DFT results

PET-MAD-S 1.6+D3(BJ) (machine-learned potential) predicts that a 2D slab of orthorhombic CdHgAsBr in Pmma (1 layer) has a cleavage energy Ecl of 0.38 J/m². HSE06 hybrid DFT predicts that neutral C in an interstitial position in rhombohedral Ca₃Ag₂Al₇ in R3̄m (48-atom cell, from the pure elements) (remark: doubtful: it includes the strain energy of another functional's geometry) has a formation enthalpy of 2.00 eV.